Computed values

α-Al₂O₃ [R3̄c], complex of Cu in an interstitial position and Ga on the Al site, charge 0, spin 1/2, about C3 symmetry, nucleus: Al with 6 O at 1.85 to 2.00 Å, 2.79 Å from the atom with the most spin, mean of 3 alike by r2SCAN on HSE06 geometries (remark: this charge is never the stable one; the isotropic part lacks core polarization) → isotropic hyperfine parameter a for ²⁷Al -1.87 MHz, ²⁷Al anisotropic hyperfine constant b (A∥ = a + 2b) 0.42 MHz
2H-AlN, vanadium on the Al site, charge -1, spin 3/2, about C1 symmetry, nucleus: Al with 4 N at 1.84 to 1.91 Å, 3.14 Å from the atom with the most spin by PBEsol on HSE06 geometries (remark: the isotropic part lacks core polarization) → isotropic hyperfine parameter a for ²⁷Al 6.34 MHz, ²⁷Al anisotropic hyperfine constant b (A∥ = a + 2b) 0.40 MHz
beta-Si₃N₄, complex of Ti on the Si site and Al on the Si site, charge 0, spin 1/2, about C1 symmetry, nucleus: Al with 4 N at 1.81 to 1.90 Å, part of the defect, 1.9 Å from the atom with the most spin by DD-PBE0 on HSE06 geometries (remark: the isotropic part lacks core polarization) → isotropic hyperfine parameter a for ²⁷Al -19.5 MHz, ²⁷Al anisotropic hyperfine constant b (A∥ = a + 2b) 0.46 MHz